First-principles data

compound, symmetry, system, functional, remark, result
HfSi2C3, "Imm2, no. 44", "(100) slab, thickness t = 9.6 Å", HISS, -, calculated smallest direct gap 2.114 eV
InAu6, "P4/mmm, no. 123", "cadmium at the indium position (Cd_In), 1 out of 4", r²SCAN, -, lattice constant a 4.046 Å; lattice constant c 8.263 Å; mean distance from the doped site to its 12 nearest neighbours 2.935 Å; change in volume per atom -0.178 %
NiAu4Cu2, I4/mmm, "Cd substituting for Au, 25% Cd", SCAN+rVV10, -, density of states within about 0.4 eV of the Fermi level 0.409 states/eV per atom
ordered Ga0.6Al0.4As0.8Sb0.2, "Cm, no. 8", -, PET-OMAD-S (machine-learned potential), -, volume 23.9 Å³/atom
Al5Sb3Te3, Pmm2, "neutral Sb vacancy (site 2 of 2), 44-atom cell, from the pure elements", r²SCAN, -, formation energy 3.87 eV
In2SbSe, "P4/mmm, no. 123", "(110) slab, thickness t = 11.9 Å", PBEsol, doubtful, density of states within about 0.2 eV of the Fermi level 0.318 states/eV per atom
CsPS3, Immm, "neutral Cs vacancy, 40-atom cell, from the pure elements", PBEsol, -, formation energy 4.12 eV
Ga2AgLiSe4, "I-4, no. 82", "neutral selenium antisite on the silver site (Se_Ag), 32-atom simulation cell", PBEsol, -, net spin moment of the cell 1 μB; largest spin moment on one atom 0.374 μB
Al2Ga3InAs6, "C2, no. 5", "(100) slab, thickness t = 18.2 Å", r2SCAN+D3(BJ)-ATM, -, electron affinity 4.07 eV
NiCoCaGe2, "I-4m2, no. 119", "(100) slab, thickness t = 7.9 Å", optB88-vdW, doubtful: it includes the strain energy of another functional's geometry, surface energy 1.49 J/m2
ordered ZrIn0.5Al0.5, "I4/mmm, no. 139", -, PBEsol, -, elastic constant C13 86.54 GPa; elastic constant C33 152.0 GPa; elastic constant C44 93.18 GPa; Poisson's ratio (Hill average) 0.291; longitudinal speed of sound in a polycrystal 5.144 km/s; transverse speed of sound in a polycrystal 2.793 km/s
AlIrMnNb, "F-43m, no. 216", "(110) slab, thickness t = 6.4 Å", r²SCAN, doubtful, work function 4.51 eV
BiAlS2, "C2/m, no. 12", "lead at the aluminum position (Pb_Al), 1 out of 8", OFR2, doubtful, density of states within about 0.4 eV of the Fermi level 0.165 states/eV per atom
Cu2Pd5Sb, "Fmmm, no. 69", -, LDA, -, density of states within about 0.4 eV of the Fermi level 0.533 states/eV per atom
Nb3Mo5, Im-3m, "neutral Mo vacancy (next to 2 Mo and 6 Nb), 32-atom cell, Nb-rich", r²SCAN, doubtful, formation energy 3.12 eV
TaTi3N, "Pm-3m, no. 221", "sulfur at the nitrogen position (S_N), 1 out of 8", r2SCAN+SOC, -, density of states within about 0.4 eV of the Fermi level 0.598 states/eV per atom